Calculated properties

| compound | space group | functional | remark | result | measured |
|---|---|---|---|---|---|
| monoclinic InSn$_2$Cl$_5$ | P2$_1$/c, No. 14 | HSE06 | - | calculated bandgap 3.27 eV | - |
| triclinic NaAlSiO$_4$ | P1, No. 1 | r²SCAN+rVV10 | without LO-TO splitting | ω$_{max}$(Γ) 1115 cm⁻¹ | - |
| Cs2LiBiBr6 | P-3m1 | r²SCAN+rVV10 | - | mass density 4.67 g/cm³; energy relative to competing phases 3 meV atom⁻¹; atomisation energy per atom 3.02 eV atom⁻¹ | - |
| alpha-HfNCl | - | the Bethe-Salpeter equation (on r²SCAN's bands) | - | S$_1$ exciton binding energy (BSE) 0.374 eV; energy of the first bright exciton relative to the lowest singlet exciton 0.000 meV | - |
| D023 Cu$_3$Zn | I4/mmm, No. 139 | r2SCAN | - | volume 11.9 Å³/atom | - |
| Cd5Zr2Se4Cl10 | P2 | r²SCAN+rVV10 | or more | heaviest principal electron mass 50 m_e; effective hole mass m$_h$* along the direction of largest mass 50 m_e | - |
| Na5Sn2 | R-3m | r2SCAN | - | volume 26.9 Å³/atom | - |
| Li2MgTiO4 | I-4m2 | r2SCAN | - | formation energy from the elements -2.86 eV atom⁻¹ | - |
| Ag2SeO3 | P31m | r²SCAN+rVV10, averaged at 300 K | - | ⟨m$_h$*⟩ 1.36 m_e | - |
| tetragonal MgGa$_2$Te$_4$ | I$\bar{4}$2m, No. 121 | r²SCAN+rVV10 | - | magnetic moment per atom 0.00 μ_B/atom | - |
| tetragonal Y$_2$BiTh$_2$O$_6$ | I4/mmm, No. 139 | r2SCAN | - | volume 17.3 Å³/atom | - |
| tetragonal Yb$_2$Pd$_2$In | P4/mbm, No. 127 | PBEsol, Reuss's bound at 300 K | - | PBEsol-calculated K$_{Reuss}$ at 300 K 74 GPa | - |
| rhombohedral NbN | R$\bar{3}$m, No. 166 | PBEsol | - | mass density 8.47 g/cm³; DOS(E$_F$) 0.48 per eV per atom | NbN (phase not stated): density = 8.4 g/cm³ (298 K) |
| cubic NaCu$_3$S$_2$ | Fd$\bar{3}$m, No. 227 | r2SCAN | - | calculated E$_P$ at the smallest direct gap 0.00 eV | - |
| orthorhombic ordered Hf$_{0.5}$Ti$_{0.5}$F$_4$ | Cmmm, No. 65 | rev-vdW-DF2 | - | calculated bandgap 2.91 eV | - |
| Ag2InAlTe4 | I-4 | DD-RSH-CAM with spin-orbit coupling | - | calculated difference between the lowest direct and fundamental band gaps (E$_{dir}$ − E$_g$) in DD-RSH-CAM 0.00 eV | - |